Simulation summary

crystal; symmetry; case; theory; remark; ²⁹Si A-tensor principal component of least magnitude [MHz]; ²⁹Si principal hyperfine coupling constant (intermediate in magnitude) [MHz]; largest-magnitude principal value of the ²⁹Si hyperfine tensor [MHz]
β-Si3N4; P63/m; C on Si's site next to interstitial H, charge 0, spin 1/2, about Cs symmetry, nucleus: Si with 4 N at 1.72 to 1.80 Å, 2.93 Å from the atom with the most spin, mean of 2 alike; HSE06; "this charge is never the stable one; the isotropic part lacks core polarization"; -33.2; -34.2; -42.1
Si; -; (Oᵢ–Nᵢ) defect complex, charge 0, spin 1/2, about Cs symmetry, nucleus: Si with 4 Si at 2.36 to 2.43 Å, 5.63 Å from the atom with the most spin; HSE06; "this charge is never the stable one; the isotropic part lacks core polarization"; -79.6; -80.3; -97.0
zinc-blende SiGe; F4̄3m; Hᵢ center, an ordered alloy, charge 0, spin 1/2, about C3v symmetry, nucleus: Si with 1 H at 1.58 Å and 4 Ge at 2.39 to 2.75 Å, 2.75 Å from the atom with the most spin; HSE06; "this charge is never the stable one; probably depends on the cell's size; sensitive to the k-mesh; rough, as it's sensitive to the k-mesh; the isotropic part lacks core polarization"; -2.20; -2.20; 3.24
4H-SiC; P6₃mc; (Hᵢ–As(Si)) defect complex, 4H polytype, charge +1, spin 1/2, on the quasi-cubic site of Si, about Cs symmetry, nucleus: Si with 4 C at 1.87 to 1.88 Å and 1 H at 2.10 Å, 3.23 Å from the atom with the most spin, mean of 2 alike; HSE06; "this charge is never the stable one; the isotropic part lacks core polarization"; -32.9; -33.3; -37.0
α-quartz SiO₂; P3₂21; Agᵢ center, charge +2, spin 1/2, about C2 symmetry, nucleus: Si with 4 O at 1.59 to 1.66 Å, 3.36 Å from the atom with the most spin, mean of 2 alike; HSE06; the isotropic part lacks core polarization; 1.89; 2.57; 2.82
Si2N2O; Cmc21; C on N's site next to a vacancy of N, charge +3, spin 1/2, about C1 symmetry, nucleus: Si with 1 O at 1.56 Å, 1 N at 1.64 Å and 1 C at 1.75 Å, 1.75 Å from the atom with the most spin; HSE06; the isotropic part lacks core polarization; 50.7; 56.9; 59.2